DFT results

Compound & Symmetry & Theory & Mean imaginary dielectric constant ε₂ due to interband transitions at wavelengths of 800 to 2500 nm \\
\hline
palladium hafnium antimonide Pd$_{2}$HfSb & No. 123 & DFT-r2SCAN & 17 \\
yttrium gold germanide Y$_{3}$Au$_{2}$Ge$_{4}$ & No. 12 & DFT-r2SCAN & 28 \\
FePd$_{2}$Au$_{2}$ intermetallic & No. 139 & DFT-r2SCAN & 46 \\
La2Pd3AgAs4 & P-4m2 & DFT-r2SCAN & 27 \\
Sc$_{2}$MgIn$_{3}$ intermetallic & No. 65 & DFT-r2SCAN & 37 \\
titanium manganese gallium carbide TiMn$_{2}$GaC$_{2}$ & No. 194 & DFT-r2SCAN & 26 \\
Ga3 Se1 Te4 Y8 & No. 166 & r²SCAN+rVV10 & 21 \\
DyPd2Si & Pnma & DFT-r2SCAN & 32 \\